Computed values

pristine Cu(111), C atom (bonded to 3 F and C; one of 2 alike) of intact adsorbed hexafluoroacetylacetone (enol), coverage = 1.14/nm2
functional: RPBE ΔSCF on r²SCAN+rVV10 geometries
remark: not checked against measurements
core-level C 1s binding-energy shift (relative to C bonded to 3 F and C in gaseous Hhfac, 1.34, 1.34, 1.34 and 1.52 Å from its heavy neighbours, after adding the adsorbate-free surface's work function): -3.05 eV

bare Ru(0001), surface Ru atom (bonded to 9 Ru, and to Se of the adsorbate; level with the adsorbate-free surface's top heavy atom) beside reacted H2Se (split into Se (on Ru) and 2 × H (on Ru)), coverage 0.99 per nm²
functional: r²SCAN ΔSCF on r²SCAN+rVV10 geometries
remark: its lab check passed, but had no case like this; other products may be lower
core-level Ru 3d5/2 binding energy (from the Fermi level, calibrated to one measured line): 279.72 eV
core-level Ru 3d5/2 binding-energy shift (relative to the substrate's own line): -0.28 eV
initial-state part of the Ru 3d5/2 shift (relative to the substrate's own line): -0.23 eV
final-state (screening) part of the Ru 3d5/2 shift (relative to the substrate's own line): -0.05 eV

w-aluminium nitride, Hg at the Al position, ground-state configuration in each charge state
functional: DFT-HSE06
remark: not checked against measurements
change in formation energy at a hydrostatic volume change of -1.5% (charge +1, Fermi level at the valence band top): 224 meV
change in formation energy at a hydrostatic volume change of +1.5% (charge +1, Fermi level at the valence band top): -219 meV
change in formation energy at -2% biaxial strain in the (001) plane (charge +1, Fermi level at the valence band top): 283 meV
change in formation energy at +2% biaxial strain in the (001) plane (charge +1, Fermi level at the valence band top): -287 meV
change in formation energy at -1% strain under uniaxial stress along [100] in the most favourable orientation (charge +1, Fermi level at the valence band top): 14 meV
change in formation energy at +1% strain under uniaxial stress along [100] in the most favourable orientation (charge +1, Fermi level at the valence band top): -97 meV

net reaction IrH(PF3)4 + 1/4 HCHO → Ir + 4 PF3 + 1/4 CH4 + 1/4 H2O (solid Ir, all other species gaseous)
functional: RPBE//rev-vdW-DF2
remark: this method missed its lab check, putting depositions too far uphill
electronic reaction energy: 1.13 eV
reaction free energy with each gas at 1 bar (200 °C): -1.52 eV
reaction free energy with each gas at 1 bar (300 °C): -2.03 eV
reaction free energy with each gas at 1 bar (400 °C): -2.53 eV

otherwise passivated Si(001)-(2×1):Cl surface, reaction Si3H8(g) → SiH(SiH3)2* + H* (dissociative adsorption) at the two atoms of one dimer (bare Si and bare Si), simulation box cross-sectional area: 2.36 nm2
functional: HSE06-D3(BJ)//r²SCAN+rVV10
remark: its k-points omit Γ, so the gap may be too wide
computed gap of the thin slab with its surface states (before the step): 1.56 eV
highest occupied level of the slab (before the step, relative to vacuum): -6.31 eV
lowest unoccupied level of the slab (before the step, relative to vacuum): -4.75 eV
computed gap of the thin slab with its surface states (at the transition state): 1.73 eV
computed gap of the thin slab with its surface states (with the products adsorbed): 2.29 eV

anatase-type TiO2 with Ti-site co-doping by 1 La and 1 V per 8 formula units, lowest-energy configuration found, zero stress
functional: HSE06 on r²SCAN+rVV10 geometries
remark: the same calculation in r2SCAN+rVV10 missed its lab check; the rutile cell is partly reconstructed; these methods wrongly put other TiO2 phases below rutile
energy relative to the rutile phase: -83.5 meV per formula unit

hydroxylated α-cristobalite SiO2(101) (single silanols, 4.9 OH/nm²), band of the antisymmetric C-H stretch of CH3 bonded to C (2 modes per cell) at the reacting site after the step O-H* + Si(nPr)Cl3 → O-Si(nPr)Cl2* + HCl, computational cell 1.6 nm² in area
functional: DFT-PBEsol
remark: the product may have lower forms
mean length of the stretching bonds: 1.103 Å

single C_Si defect 4.4 Å beneath the Si-terminated t-WSi2(112) surface
functional: RPBE on rescaled rev-vdW-DF2 geometries
remark: the same calculation in rev-vdW-DF2 missed its lab check on pure metals
substitution energy (C taken from gaseous CH4 minus 2 H2, Si returned to solid Si): 4.85 eV

bcc Mo(110) / 9 atomic planes of O-terminated monoclinic MoO2(010) / bcc W(110) junction, bottom/middle/top, surface cell ratio 12:3:12, ε_max = 3.8%, in-plane rotation of close-packed rows between adjacent crystals 12° (lower interface), 12° (upper interface)
functional: PBEsol + Landauer transport
remark: the same calculation in r2SCAN missed its lab check on sharp joins of pure metals; an idealized interface; a layer is distorted or partly rebuilt; its magnetic state is unsure; a lower structure may exist
specific resistance of one spin channel alone (spin up): 7.69 fΩ m²
specific resistance of one spin channel alone (spin down): 7.69 fΩ m²

splitting of chemisorbed Al(CH3)Cl into adsorbed Al(CH3) and a chlorine adatom on Al-terminated Al3Ta(110)
functional: RPBE//rev-vdW-DF2
remark: this method puts whole depositions too far uphill
reaction energy (each species adsorbed separately): 0.39 eV

F atom loss from gaseous RuFCl to form RuCl
functional: PBE0-D3(BJ)//ωB97X-D3(BJ)
remark: not checked against measurements
bond dissociation energy at 0 K: 4.81 eV

gas-phase ion-pair formation e⁻ + AlMe2(dmae) → AlMe2⁻ + dmae⁺ (rearranged) + e⁻, dmae: 2-dimethylaminoethoxo
functional: B2GP-PLYP-D3(BJ)//ωB97X-D3(BJ)
remark: not checked against measurements
thermochemical threshold energy at 0 K: 9.90 eV